DFT results

Task: estimate the r²SCAN+rVV10 result for a free-standing (110) film of 7 cation layers cut from rock salt (Fm-3m) GaN (bare) (remark: not checked against measurements; unsure, as the film's gap is nearly or fully closed in r2SCAN+rVV10; it may have no barrier to the lower form; only metastable).
Answer: surface energy σ (mean of both faces) 2.39 J m-2, energy referenced to the bulk hexagonal wurtzite (P63mc) crystal 1404.6 meV per cation, relative energy (vs. this slab's lowest-energy structure found) 249 meV per cation and abs(E_vac(top face) − E_vac(bottom face)) 0.00 eV

Q: What does one-shot HSE06 on r²SCAN+rVV10 orbitals and geometries give for a vacuum-separated Hf0.5Zr0.5O2 (100) slab containing 6 cation planes and constructed from the non-centrosymmetric orthorhombic structure (space group Pca2_1) (P along c, Hf and Zr ordered on alternate planes, F substituted for 1 O per 26 Å² on each face, 2 F per O removed) (remark: not checked against measurements)?
A: The surface energy σ (mean of both faces, relative to the crystal and free HF and H2O at 0 K) is -0.07 J m-2, the relative energy (references: monoclinic P21/c bulk, free HF and free H2O, 0 K) is 47.6 meV per cation, the E(parent bulk) − E(monoclinic P21/c bulk) is 66.1 meV per cation, the energy of the exchange reaction between the bare film and HF, evolving H2O, per O replaced by 2 F (negative if exothermic) is -2.422 eV and the ionisation energy change ΔIE from the bare film (bulk band-edge reference, two-face average) is 0.33 eV.

Q: What does r²SCAN+rVV10 on rescaled PBEsol geometries give for the (3-1-20) facet of ruthenium (space group P6_3/mmc) (miscut from (10-10), no reconstruction, short first interlayer spacing on the terrace, second-lowest-energy step-edge termination (PBEsol), minimum coordination number 5 at Ru) (remark: not checked against measurements; run without spin, though a magnetic state lies lower)?
A: The surface energy σ is 3.96 J m-2.

Task: estimate the LDA on r²SCAN+rVV10 geometries result for a freestanding (001)-oriented monoclinic HfO2 (P21/c) thin film with a thickness of 7 cation layers (pristine surface) (remark: not checked against measurements).
Answer: surface energy σ (mean of both faces) 1.99 J m-2, ΔE vs. bulk monoclinic (P21/c) 468.2 meV per cation and abs(E_vac(top face) − E_vac(bottom face)) 0.02 eV

Q: What does PBEsol on r²SCAN+rVV10 geometries give for a free-standing (201) film of 5 cation layers cut from antipolar orthorhombic (Pbca) ZrO2 (indexed on a 10.1 × 5.3 × 5.1 Å cell, bare) (remark: not checked against measurements; it may have no barrier to the lower form; only metastable)?
A: The surface energy σ (mean of both faces) is 1.45 J m-2, the ΔE vs. bulk monoclinic (P21/c) is 720.9 meV per cation and the abs(E_vac(top face) − E_vac(bottom face)) is 0.23 eV.

Q: What does optB88-vdW//rev-vdW-DF2 give for the (101) facet of tungsten disilicide (space group I4/mmm) (outer planes as cut: W/Si/Si/W at depths of 0.0/1.0/2.0/3.0 Å, axes: 3.2 × 3.2 × 7.9 Å) (remark: not checked against measurements)?
A: The surface energy σ (at mid-range chemical potentials) is 3.85 J m-2.

Task: estimate the r²SCAN+rVV10 result for an isolated slab of 6 cation layers cleaved from bulk brookite TiO2 parallel to (001) (Miller indices referred to a 9.2 × 5.4 × 5.1 Å cell, 2 HF adsorbed per 50 Å² surface cell on each side) (remark: not checked against measurements).
Answer: surface energy σ (mean of both faces, relative to the crystal and free HF at 0 K) 0.18 J m-2 and binding energy per adsorbed HF relative to the pristine film (negative for favorable binding) -1.901 eV

Q: What does rev-vdW-DF2 give for the (210) facet of cobalt disilicide (space group Fm-3m) (outer planes as cut: Co/Si2/Co/Si2 at depths of 0.0/0.6/1.2/1.8 Å) (remark: not checked against measurements)?
A: The surface energy σ (at mid-range chemical potentials) is 2.49 J m-2, the surface energy σ (Si-poor limit) is 2.45 J m-2 and the surface energy σ (Si-rich limit) is 2.53 J m-2.

Q: What does r²SCAN+rVV10//rev-vdW-DF2 give for the (130) surface of ScSi (space group Cmcm) (outer planes as cut: Sc/Si/Si/Sc at depths of 0.0/0.4/1.7/2.1 Å, axes: 4.0 × 9.9 × 3.7 Å) (remark: not checked against measurements)?
A: The surface energy σ is 2.48 J m-2.

Task: estimate the r²SCAN on r²SCAN+rVV10 geometries result for a freestanding MgO thin film with (100) surfaces and 7 cation layers derived from the Fm-3m rocksalt structure (3×3 in-plane supercell, unpassivated) (remark: not checked against measurements).
Answer: surface energy σ (mean of both faces) 1.09 J m-2, energy relative to the bulk rock salt (Fm-3m) phase 171.2 meV per cation and abs(E_vac(top face) − E_vac(bottom face)) 0.00 eV

Measurements on Mo (bcc, Im-3m) find a mean surface energy of 2.2 J/m².
Task: estimate the LDA on rescaled PBEsol geometries result for the (833) facet of molybdenum (space group Im-3m) (off-cut from (211), not reconstructed) (remark: not checked against measurements).
Answer: surface energy σ 3.53 J m-2

Q: What does r²SCAN on r²SCAN+rVV10 geometries give for a freestanding (10-10)-oriented film of wurtzite ZnO (P63mc, 6 cation layers thick) (biaxial strain ε = +2%, bare surfaces) (remark: not checked against measurements)?
A: The surface energy σ (mean of both faces, relative to the equally strained crystal) is 1.02 J m-2, the energy relative to the bulk wurtzite (P63mc) phase without strain is 193.8 meV per cation, the energy of the equally strained crystal that it was cut from relative to the bulk wurtzite (P63mc) phase without strain is 8.3 meV per cation and the abs(E_vac(top face) − E_vac(bottom face)) is 0.01 eV.